Calculated properties

Task: estimate the SevenNet-l3i5 (machine-learned potential) result for the (010) face of MnP-type iridium monosilicide (slab thickness = 6.5 Å).
Answer: γ_surf 1.4 J m⁻²

Task: estimate the SOGGA result for the (100) surface of Sc2Ni2Si (Immm) (5.8 Å film) (remark: doubtful: it includes the strain energy of another functional's geometry).
Answer: γ_surf 2.0 J m⁻²

Task: estimate the PBEsol result for the (11-20) face of SnCsSbBr6 (P312) (slab thickness = 11.2 Å).
Answer: γ_surf 0.1 J m⁻²

Q: What does r2SCAN+rVV10 give for the (001) face of Mo2V (C2/m) (slab thickness = 17.4 Å)?
A: The γ_surf is 3.3 J m⁻².

Task: estimate the Stillinger-Weber (force field) result for the (010) face of Cd3SSe2 (Cc) (slab thickness = 19.1 Å).
Answer: γ_surf 0.8 J m⁻²

Task: estimate the r2SCAN result for the (11-20) surface of CuHfNS (R-3m) (5.4 Å film).
Answer: γ_surf 1.3 J m⁻²

Task: estimate the GAM result for the (10-10) face of Pt2RuSc3 (P-3m1) (slab thickness = 3.9 Å) (remark: doubtful: it includes the strain energy of another functional's geometry).
Answer: γ_surf 1.7 J m⁻²

Task: estimate the r2SCAN result for the (110) face of FeB-type titanium monoboride (slab thickness = 8.1 Å).
Answer: γ_surf 3.3 J m⁻²

Q: What does GAM give for the (110) face of W2VGe3Si3 (I4mm) (slab thickness = 4.6 Å) (remark: doubtful: it includes the strain energy of another functional's geometry)?
A: The γ_surf is 2.4 J m⁻².

Q: What does MACE-MPA-0 (machine-learned potential) give for the (11-20) face of Ir2Sc4Si (R-3m) (slab thickness = 11.3 Å)?
A: The γ_surf is 1.2 J m⁻².

Q: What does MS-PBEl give for the (110) surface of Sc2HfGa (P4/mmm) (9.0 Å film) (remark: doubtful: it includes the strain energy of another functional's geometry)?
A: The γ_surf is 1.3 J m⁻².

Q: What does PET-OMAD-S (machine-learned potential) give for the (110) face of AlGaNAs (P222_1) (slab thickness = 3.6 Å)?
A: The γ_surf is 0.3 J m⁻².

Task: estimate the HSE06 result for the (100) face of AuPd5 (C2/m) (slab thickness = 4.5 Å) (remark: doubtful: it includes the strain energy of another functional's geometry).
Answer: γ_surf 1.2 J m⁻²

Task: estimate the HSE06 result for the (11-20) face of Al2IrLa (R3m) (slab thickness = 10.9 Å) (remark: doubtful: it includes the strain energy of another functional's geometry).
Answer: γ_surf 1.3 J m⁻²

Task: estimate the r2SCAN result for the (110) surface of Fe4PtNi (Pmmm) (6.2 Å film) (remark: doubtful).
Answer: γ_surf 2.1 J m⁻²

Q: What does MS0 give for the (100) face of Au8Sb (I4/mmm) (slab thickness = 8.9 Å) (remark: doubtful: it includes the strain energy of another functional's geometry)?
A: The γ_surf is 0.8 J m⁻².

Task: estimate the BEEF-vdW result for the (001) face of AgSr2 (C2/m) (slab thickness = 22.5 Å) (remark: doubtful: it includes the strain energy of another functional's geometry).
Answer: γ_surf 0.5 J m⁻²

Q: What does PBEsol+D3 give for the (100) face of HgCd2S3 (Cmc2_1) (slab thickness = 12.4 Å) (remark: doubtful: it includes the strain energy of another functional's geometry)?
A: The γ_surf is 0.6 J m⁻².

Q: What does MACE-MPA-0 (machine-learned potential) give for the (101) face of PtCr (P4/mmm) (slab thickness = 13.0 Å) (remark: not the ground state)?
A: The γ_surf is 1.7 J m⁻².

Task: estimate the WC result for the (010) face of Pt2BaAsSb (P2_1/m) (slab thickness = 4.6 Å) (remark: doubtful: it includes the strain energy of another functional's geometry).
Answer: γ_surf 0.8 J m⁻²

Q: What does HSE06 give for the (110) surface of Au5Zn4Ge (P4/mmm) (6.8 Å film) (remark: doubtful: it includes the strain energy of another functional's geometry)?
A: The γ_surf is 0.7 J m⁻².

Task: estimate the r2SCAN+SOC result for the (001) surface of AuBi (Fddd) (11.6 Å film) (remark: doubtful: it includes the strain energy of another functional's geometry).
Answer: γ_surf 0.3 J m⁻²

Task: estimate the optPBE-vdW result for the (010) surface of Y6N5F (C2/m) (15.5 Å film) (remark: doubtful: it includes the strain energy of another functional's geometry).
Answer: γ_surf 2.5 J m⁻²

Task: estimate the rMS-RPBEl result for the (001) face of copper(II) tantalate (P-1) (slab thickness = 11.9 Å) (remark: not the ground state; doubtful: it includes the strain energy of another functional's geometry).
Answer: γ_surf 0.9 J m⁻²

Task: estimate the PBEsol result for the (110) surface of ZrRuRhGa (F-43m) (6.6 Å film).
Answer: γ_surf 2.2 J m⁻²

Task: estimate the PET-OMAD-S (machine-learned potential) result for the (100) face of ZnPt2ScLa (I-4m2) (slab thickness = 6.1 Å).
Answer: γ_surf 1.2 J m⁻²

Q: What does PBEsol give for the (11-20) face of ZnFrAs (P-6m2) (slab thickness = 10.6 Å)?
A: The γ_surf is 0.3 J m⁻².

Q: What does PBEsol give for the (101) face of calcium tungstate (I4_1/a) (slab thickness = 4.7 Å)?
A: The γ_surf is 0.5 J m⁻².

Q: What does PET-OMat-S (machine-learned potential) give for the (111) face of RhCa8 (Fm-3m) (slab thickness = 12.7 Å)?
A: The γ_surf is 0.3 J m⁻².

Task: estimate the SevenNet-0 (machine-learned potential) result for the (11-20) face of In3CuCo (P3m1) (slab thickness = 4.4 Å).
Answer: γ_surf 0.7 J m⁻²

Task: estimate the HSE06 result for the (101) face of Au4Pt (I4/m) (slab thickness = 6.9 Å) (remark: doubtful: it includes the strain energy of another functional's geometry).
Answer: γ_surf 1.2 J m⁻²

Task: estimate the WC result for the (101) face of paratellurite (tellurium dioxide) (slab thickness = 8.1 Å) (remark: doubtful: it includes the strain energy of another functional's geometry).
Answer: γ_surf 0.6 J m⁻²